r2SCAN molecular dynamics run on (110) face of InP with no adsorbed species, recoil ejection of P from the surface, kick 50° from the outward normal at a random open azimuth to the P atom with 3 P-In bonds to the surface, 0.01 Å below the highest atom, 1.47 nm² cell at 0 K, single trajectory after a 6.967 eV recoil finished: kinetic energy of P along the surface normal at t = 12.78 fs = 2.76 eV, kinetic energy of P along the surface normal at t = 24.53 fs = 2.97 eV, kinetic energy of P along the surface normal at t = 37.75 fs = 2.35 eV, kinetic energy of P along the surface normal at t = 50.39 fs = 1.67 eV, kinetic energy of P along the surface normal at t = 67.21 fs = 0.97 eV, kinetic energy of P along the surface normal at t = 92.42 fs = 0.48 eV
r2SCAN+rVV10 on rev-vdW-DF2 geometries run on bare (100)-oriented TiN surface, ordered monolayer of the carboxylic acid C7H5F9O2 (R-COOH → RCOO* + ½ H2, R = 1H,1H,2H,2H-perfluorohexyl), packing density 3.74 molecules/nm², 2 per supercell (remark: this kind of calculation missed its lab check; such changes were mostly too negative) finished: ΔΦ = 2.26 eV
r2SCAN + Landauer transport run on Σ11 (7 7 10)/(1 1 14)[1-10] asymmetric tilt grain boundary in bcc W (remark: this method missed its lab check; may not be converged) finished: areal resistance = 1.73 fΩ m², mean electron reflection probability for incidence from the (7 7 10) grain = 58.8 %, mean electron reflection probability for incidence from the (1 1 14) grain = 60.8 %, Landauer conductance per unit area = 0.3460 ×10¹⁵ S/m²
r2SCAN on HSE06 geometries run on beta-Ga2O3, iron–germanium complex (Fe_{Ga}–Ge_{Ga}), charge 0, spin 2, on the Ga site with 4 O at a mean 1.84 Å and the Ga site with 6 O at a mean 2.00 Å, about C1 symmetry, nucleus: O with 1 Ge at 1.73 Å, 1 Ga at 1.97 Å and 1 Fe at 2.13 Å, 2.13 Å from the atom with the most spin finished: ¹⁷O quadrupolar coupling constant CQ = -6.37 MHz, ∫(ρ↑ − ρ↓) dV over the atom's Voronoi cell = 0.043 electrons
transition-state theory on HSE06-D3(BJ)//r2SCAN+rVV10 run on (0001)-oriented beta-Si3N4 with surface concentrations of 6.0 NH2/nm2 and 6.0 NH/nm2, reaction N-Zr(C5H5)(NH2)(NMe2)* + NH3 → N-Zr(C5H5)(NH2)2* + HNMe2 (co-reactant's ligand exchange; following N-H* + ZrCp(NMe2)3 → N-Zr(C5H5)(NMe2)2* + HNMe2 and then N-Zr(C5H5)(NMe2)2* + NH3 → N-Zr(C5H5)(NH2)(NMe2)* + HNMe2; the grafted Zr is bonded to one NH of the surface), A_cell = 1.50 nm² (remark: r2SCAN+rVV10 missed its lab check on barriers) finished: log10 of the reaction rate per free site (s⁻¹) from the gas phase at 1 Torr and 100 °C = -5.4, log10 of the reaction rate per free site (s⁻¹) from the gas phase at 1 Torr and 200 °C = -3.7, log10 of the reaction rate per free site (s⁻¹) from the gas phase at 1 Torr and 300 °C = -2.5, log10 of the reaction rate per free site (s⁻¹) from the gas phase at 1 Torr and 400 °C = -1.7, log10 of the rate constant (s⁻¹) for reaction from the adsorbed state at 100 °C = -0.1, log10 of the rate constant (s⁻¹) for reaction from the adsorbed state at 200 °C = 2.6
PBE0-D3(BJ) on r2SCAN+rVV10 geometries run on glassy InGaZnO4, reaction Zn-O + NH3 → Zn-NH2 + H-O of one molecule with one Zn-O bond, one 1.97 Å bond taken as typical, Zn (attacked, 5 O neighbours) and O (leaving, 1 Ga, 1 Zn and 1 In neighbours at 99° and 126° to the bond) (remark: barely checked against measurements; a learned potential made the glass; other bonds change too; probably about 0.2 eV too low, to judge by coupled cluster on molecules; the search is unsure in glasses with a metal; the attacked bond doesn't fully break) finished: ETS (vs. free gas + empty glass) = 1.91 eV
harmonic transition-state theory on r2SCAN+rVV10//rev-vdW-DF2 run on the reaction Rh(CH2CHCH2)3* + O* → Rh(CH2CHCH2)2(CH2CHCH)* + OH* on Rh(100) (remark: the same calculation in rev-vdW-DF2 missed its lab check on barriers; a bond is so stretched that an adsorbate may be little more than its pieces; the barrier may be far too high, as the path may not begin at the reactant's lowest pose) finished: base-10 logarithm of the per-site forward rate constant in s⁻¹ at 200 °C and unit coverages = 2.3, base-10 logarithm of the per-site forward rate constant in s⁻¹ at 300 °C and unit coverages = 4.0, base-10 logarithm of the per-site forward rate constant in s⁻¹ at 400 °C and unit coverages = 5.2, log10 kb (s⁻¹ per site, unit coverages) at 300 °C = -0.8
ωB97M-V/SMD//B3LYP-D4 run on third saddle point along the reaction coordinate for Zr–O cleavage by HF2⁻ in water (ZrO2 modeled as a Zr(OH)3-OZr(OH)3 cluster), no further explicit waters, etchant at 1 mol/L, a path on which the metal first binds the new group; at this point: H transfer finished: WBI of the Zr–O bond to the leaving group = 0.32, intrinsic atomic orbital partial charge on the central zirconium atom = 1.80 e, q_IAO(leaving O) = -0.87 e
ωB97X-D3(BJ) run on gaseous Co(CO)(NO)(PMe3)⁻, doublet, anion of: carbonyl(nitrosyl)(trimethylphosphine)cobalt finished: NO Hirshfeld spin population = 1.32, Hirshfeld spin population on the PMe3 ligand = 0.09
HSE06 hybrid DFT run on near-interface Si dangling bond (three N neighbours) with an extra H, Si3N4 on GaN(1-100), z = 4.5 Å into amorphous Si3N4, with z = 0 at interface 1 (remark: one site in one model; a lower structure may be missing; not checked against measurements) finished: reaction energy ΔE of passivation by atom exchange with H2 molecules, for a Fermi level in the middle of the GaN band gap (ΔE < 0 if exothermic) = 0.07 eV
r2SCAN meta-GGA run on amorphous 3:1:1 indium-gallium-zinc oxide, O atom (bonded to 3 In; 3.59 Å from the defect) at an O vacancy holding one H (charge +1; as H on metal; the missing O was bonded to 2 In, 1 Ga and 1 Zn; nearest metals Ga at 1.8 Å, Zn at 2.3 Å, In at 2.6 Å, In at 2.9 Å and In at 3.1 Å) (remark: not checked against measurements; a learned potential made the glass; without the cell's charged background, about 0.2 eV higher per unit of positive charge; with the core hole its sign may differ) finished: initial-state ΔBE(O 1s) vs. the O mean in the defect-free film = 0.00 eV, O 1s binding energy shift without final-state effects, relative to the same atom in the absence of the defect = 0.13 eV
r2SCAN+rVV10 run on Rh_5/m-HfO2(-111) with 2.3 terminal OH/nm² and 2.3 bridging OH/nm², lowest-energy structure found, unreacted with the surface (remark: this method missed its lab check; rests on an intact structure that is metastable against reacting with the surface) finished: reaction energy for dissociation into adsorbed fragments of 3 and 2 atoms = 2.19 eV
RPBE//rev-vdW-DF2 run on atomic Cl adsorbed on Ni/Si-terminated NiSi(111) precovered with 1.9 dmap per nm², 1.54 nm² cell, dmap: 1-dimethylamino-2-propoxide (remark: the same calculation in rev-vdW-DF2 missed its lab check on clean surfaces; the layer has a lower arrangement that the search missed; the clean surface's cell may differ in width) finished: change in E_ads with respect to the pristine surface (positive = less strongly bound) = 0.19 eV
rev-vdW-DF2 run on MoOCl3 on CH3/Mo(110) at a precoverage of 7.1 CH3/nm², slab cell with a surface area of 1.12 nm² (remark: this method missed its lab check on clean surfaces; the layer rearranges into a higher form than its reference, and a lower one may exist) finished: adsorbate binding energy (negative = attractive) = -2.74 eV
HSE06 ΔSCF on r2SCAN+rVV10 geometries run on unpassivated silicon (100) in the p(2×2) tilted-dimer structure, W atom (in Cl3W; bonded to 3 Cl, and to 4 Si of the surface) of reacted WCl5 (split into Cl3W (on Si) and 2 × Cl (on Si)), θ = 0.85 nm⁻² (remark: not checked against measurements; other products may be lower; less sure, as electrons probably drifted into a level that the hole pulls down; about the mean of a spin-split line; less sure for a transition metal in a compound) finished: W 4f7/2 binding energy shift relative to W bonded to 6 F in gas-phase WF6 = -8.85 eV
harmonic transition-state theory on optB88-vdW//rev-vdW-DF2 run on the reaction CH3CCH* → CH3CC* + H* on Al-terminated D023-ZrAl3(110) (remark: the same calculation in rev-vdW-DF2 missed its lab check on barriers) finished: base-10 logarithm of the forward reaction rate constant in s⁻¹ at 200 °C = -3.6, base-10 logarithm of the forward reaction rate constant in s⁻¹ at 300 °C = -0.6, base-10 logarithm of the forward reaction rate constant in s⁻¹ at 400 °C = 1.5, log10 kb (s⁻¹ per site, unit coverages) at 300 °C = 4.5, log10 of the reactive sticking coefficient at 300 °C = 0.0
LC-ωPBE-D3(BJ)/SMD//B3LYP-D4 run on aqueous Ge-O scission with F⁻ as the etching species (GeH(SiH3)2-OH cluster for SiGe), 3 additional explicit H₂O, etchant at 1 mol L⁻¹, associative reaction path (remark: this method missed its lab check; no saddle was found, so a constrained structure stands in for it) finished: Gibbs free energy of the first transition state (Ge-F bond formation) relative to the separated reactants at 25 °C = 64.2 kJ mol⁻¹
HSE06 on r2SCAN geometries run on amorphous 2:1:2 indium-gallium-zinc oxide, O atom (bonded to 4 Zn at 1.92 to 1.98 Å), melt-quench model no. 6, without defects (remark: such values missed their lab check; a learned potential made the glass) finished: ¹⁷O QCC (C_Q) = -1.47 MHz
ωB97M-V/SMD//B3LYP-D4 run on aqueous oxidation of the Si-P bond of SiH2(OH)-PH2 (a cluster model of phosphorus-doped silicon) by H2SO5, +3 explicit H2O, [preassociated etchant] = 1 M, stepwise oxidation (remark: this method missed its lab check; in ωB97M-V/SMD it lies below a neighboring minimum, so is no barrier from that side) finished: free energy at 25 °C of the second activated complex (2 hydrogen transfers) relative to the sum of the individual reactant free energies = -317.4 kJ mol⁻¹, G(TS4) − G(separated reactants) for Si-P cleavage at 25 °C = -345.3 kJ mol⁻¹
optB88-vdW//rev-vdW-DF2 run on adlayer of EtCp on Al-terminated Ni2Al3(10-11), slab cell with a surface area of 1.93 nm² (remark: not checked against measurements; a forced packing, past saturation) finished: average formation energy per adsorbate at a coverage of 4.7 nm⁻², relative to gas-phase CH4 and H2 = 6.31 eV
DD-PBE0 on HSE06 geometries run on theta-Al2O3, fluorine–magnesium complex (F_{O}–Mg_{Al}), charge -1, spin 1/2, on the O site with 3 Al at a mean 1.83 Å and the Al site with 6 O at a mean 1.93 Å, about C1 symmetry, nucleus: Al with 4 O at 1.74 to 1.84 Å, 2.63 Å from the atom with the most spin (remark: this charge is never the stable one) finished: ²⁷Al quadrupolar coupling constant = -7.39 MHz, ∫(ρ↑ − ρ↓) dV over the atom's Voronoi cell = 0.179 electrons
r2SCAN meta-GGA run on AlGa7As8 (#216), iron substitutional on gallium, ordered alloy, 24g site, CN = 4 (As), mean bond 2.46 Å finished: no. of unpaired electrons for defect charge 0 = 5, no. of unpaired electrons for defect charge -1 = 4, local magnetic moment on the Fe atom in charge state 0, within its PAW sphere = 3.58 μB, local magnetic moment on the Fe atom in charge state -1, within its PAW sphere = 3.27 μB
r2SCAN + a Boltzmann size-effect model run on Au3Hf (#59), top surface (010), transport along [100], monocrystalline, completely diffuse boundary scattering, cell chosen with a < b (remark: not checked against measurements; its bulk resistivity comes from a calculation that missed its lab check) finished: resistivity of a 5 nm wide square wire at 295 K = 59.8 μΩ-cm, resistivity of a 10 nm wide square wire at 295 K = 39.6 μΩ-cm, resistivity of a 20 nm wide square wire at 295 K = 29.9 μΩ-cm
B3LYP-D4/C-PCM run on the intermediate in the aqueous cleavage of the Si-O bond of Si(OSiH3)3-OSiH3 (a cluster model of SiO2) by HF2⁻ with NH4⁺, 3 further explicit waters, etchant at 1 mol/L, its parts already together, associative path; at this point: adduct finished: silicon–oxygen separation along the bond to the leaving group = 1.767 angstrom, new Si–F bond length = 1.769 angstrom, ∠(new ligand–central atom–leaving group) = 178 °
HSE06 hybrid DFT run on nitrogen vacancy with an added hydrogen atom near the interface of SiO2 deposited on the polar faces of GaN, distance from interface 1 1.3 Å, within GaN, (0001) Ga-face in contact with SiO2 (remark: one site in one model; its depth differs with its charge) finished: net magnetic moment (spin only) in charge state +2 = 0.00 μB, shortest bond length of the H atom, to Ga, charge state +2 = 1.523 angstrom, net atomic charge on the H atom from IAO population analysis, charge state +2 = -0.07 e
HSE06 hybrid DFT run on monoclinic ZrO2 (P21/c), Nb on Zr's site next to Y on Zr's site, charge -1, spin 1/2, about C1 symmetry, nucleus: Nb with 7 O at 2.01 to 2.28 Å, part of the defect and with the most spin (remark: transition-metal guests' couplings missed their lab check; much of the isotropic part may be the PAW potential's error; the PAW potential put a test molecule's isotropic part far off; the orbital term is left out, and may be large) finished: ⁹³Nb principal hyperfine coupling constant of smallest magnitude = -63.0 MHz, principal component of A(⁹³Nb) with the second-largest absolute value = -252 MHz, largest-magnitude principal value of the ⁹³Nb hyperfine tensor = -434 MHz, core spin-polarization correction to the Fermi-contact hyperfine parameter a_iso of ⁹³Nb = -48.5 MHz
ωB97M-V//ωB97X-D3(BJ) run on prereaction complex for the ligand exchange SiH2ClCH3(g) + BH3(g) → SiH3Cl(g) + BH2CH3(g), S = 0 (remark: not checked against measurements) finished: enthalpy relative to the separated reactants at 298 K = -56.2 kJ mol⁻¹
PBEsol ΔSCF on r2SCAN+rVV10 geometries run on OH/H-terminated Ge(100)-(2×1) (one of each per dimer, all OH on the same side of the dimer row), surface O atom (bonded to H and Ge, and to In of the adsorbate; 0.3 Å above the adsorbate-free surface's top heavy atom) beside reacted InMe3 (split into C2H6In (on O) and CH3 (on Ge)), θ = 0.78 nm⁻² (remark: its lab check passed, but had no case like this; other products may be lower) finished: BE(O 1s) relative to E_vac of the surface prior to adsorption (single-line experimental calibration) = 536.76 eV
HSE06 hybrid DFT run on oxygen vacancy with an added hydrogen atom near the interface of monoclinic HfO2(001) deposited on amorphous SiO2, within monoclinic HfO2, 5.9 Å away from interface no. 1 (remark: one site in one model; the passivant doesn't stay bonded at the defect; its depth differs with its charge) finished: net magnetic moment (spin only) in charge state +2 = 1 μB, shortest bond length of the H atom, to O, charge state +2 = 0.972 angstrom, net atomic charge on the H atom from IAO population analysis, charge state +2 = 0.37 e, Hirshfeld spin on the main spin-bearing atom, Hf, q = +2 = 0.31 μB
r2SCAN meta-GGA run on amorphous 1:3:6 indium-gallium-zinc oxide, O atom (bonded to 1 Ga and 2 Zn; to 1 Ga and 3 Zn without the defect; 2.78 Å from the defect) at interstitial H (charge -1; as a hydroxyl; nearest metals Zn at 2.3 Å, Zn at 2.3 Å, Zn at 2.6 Å, Zn at 2.7 Å and In at 2.8 Å) (remark: not checked against measurements; a learned potential made the glass; metals trap two of the electrons, and in HSE06 such forms are almost never as stable as charge +1; without the cell's charged background, about 0.2 eV higher per unit of positive charge; with the core hole its sign may differ) finished: initial-state ΔBE(O 1s) vs. the O mean in the defect-free film = -0.06 eV, O 1s binding energy shift without final-state effects, relative to the same atom in the absence of the defect = -0.06 eV
r2SCAN meta-GGA run on zincblende AlN with 4.17% Sb cation substitution, zero external stress, random alloy modelled by one Al46Sb2N48 SQS (remark: the same calculation in HSE06 missed its lab check) finished: computed energy band gap (counting any defect levels) = 1.09 eV
DD-PBE0 on HSE06 geometries run on rutile SnO2 (P42/mnm), N on O's site next to Zn on Sn's site, charge 0, spin 1/2, about C1 symmetry, nucleus: Sn with 6 O at 2.02 to 2.27 Å, 3.12 Å from the atom with the most spin (remark: the isotropic part lacks core polarization) finished: a_iso(¹¹⁹Sn) = -198 MHz, axial component b of the tin-119 hyperfine tensor (A∥ = A_iso + 2b) = -16.3 MHz